Calculated properties

| Formula | Space group | System | Theory | Remark | Result |
|---|---|---|---|---|---|
| HfO2 | Pca21 | C on O's site, on the O site with 4 Hf neighbours at a mean 2.18 Å, net spin 1 μB at charge +5 and 0 μB at charge +4 | HISS | it has rearranged away from the named sites; one charge is never the lowest (negative U); an unsure charge correction; a lower structure may be missing; such values missed their lab check | Eem for electron capture at q = +5 (vertical, if radiative) 3.01 eV; E_abs for electron photoemission to the conduction band from q = +4 (vertical) 6.51 eV; classical (Franck-Condon) emission energy for radiative hole capture at charge +4 0.46 eV; optical ionization energy (vertical) for hole detrapping from charge +5 3.96 eV |
| Si (silicon) | - | Se_{Si}-Te_{Si} complex, net magnetization 1 μB (q = +1), 0 μB (q = 0) | HISS | depends on the cell's size; such values missed their lab check | Eem for electron capture at q = +1 (vertical, if radiative) 0.08 eV; E_abs for electron photoemission to the conduction band from q = 0 (vertical) 0.10 eV; classical (Franck-Condon) emission energy for radiative hole capture at charge 0 1.32 eV; optical ionization energy (vertical) for hole detrapping from charge +1 1.34 eV |